[MACE-MPA-0 (machine-learned potential)] LaBi3In4O12 [Pm]: ΔHf = -1.8 eV per atom
[vdW-DF-cx] Cu4LaSb3O4S2Se2 [I4mm] (remark: doubtful: it includes the strain energy of another functional's geometry): ΔHf = -1.1 eV per atom
[DFT-PBEsol] TaV3Mn4Co8 [Pm-3m]: ΔHf = -0.1 eV per atom
[DFT-r2SCAN] MnCoNiSe3 [P21/m], sheet, 1 layer (remark: doubtful: it includes the strain energy of another functional's geometry): ΔHf = -0.4 eV per atom
[SevenNet-l3i5 (machine-learned potential)] Be2Zn3SSe4 [I-4m2]: ΔHf = -0.8 eV per atom
[DFT-HSE06] Ti4AlSb [C2/m] (remark: doubtful: it includes the strain energy of another functional's geometry): ΔHf = -0.4 eV per atom
[MACE-MPA-0+D3(BJ) (machine-learned potential)] Sb6Se4Te5 [C2/m], 2D sheet, number of layers: 1: ΔHf = -0.1 eV per atom
[DFT (LDA)] Y2MnAsO8 [I-4m2] (remark: doubtful: it includes the strain energy of another functional's geometry): ΔHf = -2.6 eV per atom
[SOGGA] La4PtNi3 [Pmm2]: ΔHf = -0.5 eV per atom
[DFT (LDA)] Ba5Au2O8 [I4/mmm] (remark: doubtful: it includes the strain energy of another functional's geometry): ΔHf = -2.3 eV per atom
[mBEEF] BiSF [P3m1], 2D sheet, number of layers: 1 (remark: doubtful: it includes the strain energy of another functional's geometry): ΔHf = -1.2 eV per atom
[r²SCAN+D3(BJ)] GeSeTe [P3m1], 2D sheet, number of layers: 1: ΔHf = 0.1 eV per atom
[PET-OMat-S (machine-learned potential)] 1T-HfTe2 [P-3m1] (remark: doubtful: it includes the strain energy of another functional's geometry): ΔHf = -0.8 eV per atom
[r²SCAN+D3(BJ)] alpha-Nb3Br8, 2D sheet, number of layers: 1: ΔHf = -1.2 eV per atom
[DFT-r2SCAN] Ga2SeS4 [I4/m]: ΔHf = -0.5 eV per atom
[DFT-PBEsol] Ba3SiO5 [P-43m]: ΔHf = -2.8 eV per atom